Computed values

Within HSE06 on r2SCAN+rVV10 geometries, a 6-layer WSe2 nanosheet in an AbA-BcB-CaC-AbA-BcB-CaC arrangement (sites lettered from the bottom, anions in capitals) (remark: not checked against measurements) is found to have a layer 6 contribution to the VBM (layers counted from the bottom) of 14 %, a conduction band edge at a fraction 0.56 of the path from Γ to K with respect to the vacuum level above the slab of -3.749 eV, a projected weight of the lowest-energy conduction band state on layer 1 from the bottom of 22 %, a projected weight of the lowest-energy conduction band state on layer 2 from the bottom of 36 %, a projected weight of the lowest-energy conduction band state on layer 3 from the bottom of 27 % and a projected weight of the lowest-energy conduction band state on layer 4 from the bottom of 12 %.